First-principles data

With TASK on r2SCAN geometries, we obtain for InP (F-43m) with C on 3.7% of the In sites (7.3×10²⁰ cm⁻³) (periodic array of neutral dopants, at the undoped r2SCAN+rVV10 lattice, site symmetry 3m, no spin-orbit coupling) (remark: not checked against measurements; another form is close in energy, and other methods may prefer it; the conduction band edge is ill-defined) a shift on doping of the lowest level into which the conduction band edge splits (minority spin) of -0.715 eV, a spectral weight of the lowest level into which the conduction band edge splits (minority spin) of 15 %, a shift on doping of the second-lowest level into which the conduction band edge splits (minority spin) of -0.368 eV, a spectral weight of the second-lowest level into which the conduction band edge splits (minority spin) of 26 %, a shift on doping of the third-lowest level into which the conduction band edge splits (minority spin) of 0.306 eV and a spectral weight of the third-lowest level into which the conduction band edge splits (minority spin) of 51 %.